hybrid DFT (HSE06) run on diamond (C), pair made of a substitutional beryllium impurity and a substitutional oxygen impurity, total magnetization (μB): 1 for q = -1, 0 for q = -2 (remark: such energies were too low in their lab check) finished: vertical emission energy for radiative electron capture at charge state -1 = 0.52 eV, vertical photoionization energy for electron emission from charge state -2 = 0.99 eV, vertical emission energy for recombination of a valence band hole with the defect in charge state -2 = 4.30 eV, vertical absorption energy for exciting a valence band electron to the defect at charge -1 = 4.78 eV
LAK with a full core hole on r2SCAN geometries run on a-InGaZnO (In:Ga:Zn = 1:4:1), O atom (neighbours Ga at 1.82 Å (which has 4 O), Zn at 1.87 Å (4 O), Zn at 1.95 Å (4 O)), defect-free quenched model 6 in its rearranged, lower-energy state, convolved with a 1 eV broadening function, energy axis calibrated on the observed ZnO peak (remark: such values missed their lab check; a learned potential made the glass) finished: leading-edge position of the O K-edge XAS at σ_abs = 0.25 Mb = 532.21 eV, intensity-weighted mean energy of the O K-edge absorption (528–548 eV) = 538.30 eV, energy of the absorption maximum in the single-peaked O K-edge spectrum = 535.8 eV
HSE06 ΔSCF on r2SCAN+rVV10 geometries run on bare anatase TiO2(101), surface O atom (bonded to 3 Ti, and to Zr of the adsorbate; 0.8 Å below the adsorbate-free surface's top heavy atom) beside intact adsorbed ZrCl4, coverage 0.86 per nm² (remark: its lab check passed, but had no case like this) finished: O 1s binding energy (referenced to the vacuum level of the adsorbate-free surface, calibrated to one measured line) = 535.78 eV, O 1s CLS relative to the substrate component = 0.14 eV
r2SCAN+rVV10 run on otherwise clean AlN(11-20), reaction NH3(g) + Cl* → NH2* + HCl(g) (exchange with a surface group; the molecule's H atom bonds to the surface group's Cl atom, and the rest of the molecule stays on the surface) at a surface Al atom, a neighbouring N bears H, 1.07 nm² cell finished: zero-point correction to the adsorption energy of the unreacted molecule = 0.12 eV, change in zero-point energy from isolated reactants to isolated products = -0.08 eV
DFT (r2SCAN) run on W [#223], substitutional germanium impurity, most favorable crystallographically distinct site finished: Bader charge on Ge = -0.64 e, magnetic moment on the Ge atom = 0 Bohr magnetons, relaxation volume ΔV_rel = -2.8 Å³, shortest Ge-W interatomic distance = 2.81 Å
PBE0-D3(BJ)/SMD//B3LYP-D4 with no outer waters run on the aqueous conversion of [Fe(C7H4O3)(H2O)4]⁺ (octahedral, sextet, ligand bound by 1 carboxyl O and 1 phenolic O) to [Fe(C7H5O3)(OH)(H2O)4]⁺ (octahedral, sextet, ligand bound by 1 carboxyl O, protonated at phenolic O), balanced by liquid water; ligand, in any protonation state: salicylate (remark: not checked against measurements) finished: standard Gibbs free energy change at 25 °C = 16.3 kJ mol⁻¹
hybrid DFT (HSE06) run on zircon-type HfSiO₄, pair made of lanthanum on the hafnium site and phosphorus on the silicon site, charge +1, spin 1/2, about C2v symmetry, nucleus: O with 1 Si at 1.61 Å and 2 Hf at 2.09 to 2.34 Å, 4.18 Å from the atom with the most spin, mean of 2 alike finished: principal component of A(¹⁷O) with the smallest absolute value = 5.46 MHz, intermediate-magnitude principal value of the ¹⁷O hyperfine tensor = 5.77 MHz, oxygen-17 hyperfine interaction tensor eigenvalue farthest from zero = -33.9 MHz, core correction A1c to the ¹⁷O Fermi-contact hyperfine coupling = 11.2 MHz
BEEF-vdW on rev-vdW-DF2 geometries run on bare tetragonal SrTiO3(001), SrO-ended, ordered monolayer of the carboxylic acid C11H5F17O2 (R-COOH → RCOO* + H*, R = 1H,1H,2H,2H-perfluorodecyl, H* on a surface anion), 1.65 molecules per nm², 1 per cell (remark: this kind of calculation missed its lab check; such changes were mostly too negative) finished: ΔWF upon coating (vacuum-level offset, band bending not included) = 1.26 eV
PBE0-D3(BJ)//ωB97X-D3(BJ) run on intermediate in the insertion AlCl₃(g) + GeH₂(g) → Al(GeH₂Cl)Cl₂(g), singlet state, old and new bonds both present (remark: not checked against measurements) finished: ΔH(298 K) relative to separated reactants = -134.4 kJ mol⁻¹
HSE06 on r2SCAN geometries run on a-InGaZnO (In:Ga:Zn = 2:1:2), In atom (bonded to 5 O; 3.76 Å from the defect) at an O vacancy (charge 0; the missing O was bonded to 1 In, 1 Ga and 1 Zn; nearest metals Ga at 1.6 Å, In at 1.6 Å, Zn at 2.0 Å, In at 3.3 Å and Zn at 3.4 Å) (remark: such values missed their lab check, which had only other elements; a learned potential made the glass) finished: C_Q(¹¹⁵In) = -168 MHz
PBEsol on r2SCAN geometries run on CoSi2 [Fm-3m], Fe migration by the vacancy mechanism, on Co's site, paired with a vacancy of Co (remark: not checked against measurements; an upper bound; a lower path may be missing; activation energies built on it missed their lab check) finished: migration energy for three-dimensional diffusion = 2.42 eV, highest transition-state energy among the impurity hops, referenced to the ground-state impurity–vacancy complex = 2.18 eV
ωB97M-V/SMD//B3LYP-D4 run on H₂O₂-induced oxidation in water of the Ge–Si linkage in a Ge(SiH₃)(OH)₂–SiH₃ cluster representing SiGe, 1 M etchant solution, multistep oxidation mechanism, no additional H₂O modeled explicitly (remark: this method missed its lab check) finished: G(reactant complex) − G(separated reactants) at 25 °C = 21.4 kJ mol⁻¹, Gibbs free energy of the first transition state (Ge-O bond formation and H transfer) relative to the separated reactants at 25 °C = 110.2 kJ mol⁻¹, Gibbs free energy at 25 °C of adduct intermediate Int1 referenced to the infinitely separated reactants = 89.3 kJ mol⁻¹, Gibbs energy of the second transition state relative to the separated reactants (Si-O forms and Ge-O breaks, 25 °C) = 109.0 kJ/mol, relative Gibbs free energy of intermediate 2 vs. separated reactants, target bond still intact, at 25 °C = 93.7 kJ mol⁻¹, ΔG(TS3, Ge–Si cleavage) vs. separated reactants at 25 °C = 102.2 kJ mol⁻¹